Computed values

At the N12-SX level, the (1 0 0) surface plane of Pb<sub>5</sub>S<sub>4</sub>Te in No. 71 (8.5 Å thick layer) shows a calculated E<sub>gap</sub> of 1.3 eV.
According to r²SCAN, the (110) surface of LaZrPd2 in P4/mmm (4.7 Å film) has a DOS within ~0.2 eV of E<sub>F</sub> of 1.169 states/eV per atom.
According to HISS, the (1 0 0) surface plane of Ag<sub>2</sub>GeSSe<sub>2</sub> in No. 36 (12.1 Å thick layer) (remark: doubtful: this k-mesh is coarse for a metal) has an electron affinity χ of 4.2 eV.
According to r2SCAN+rVV10, Pb<sub>3</sub>SnS<sub>4</sub> in No. 38 has an a-axis lattice constant of 8.416 Å, a lattice parameter b of 4.116 Å and a lattice parameter c of 11.71 Å.